DFT results

- Fe6Al2O (Fm-3m): PET-OMat-S (machine-learned potential) (remark: doubtful: the cell is unstable against strain in DFT) bulk modulus 66 GPa
- Au3In (Pmmn): DFT (r2SCAN) bulk modulus 125 GPa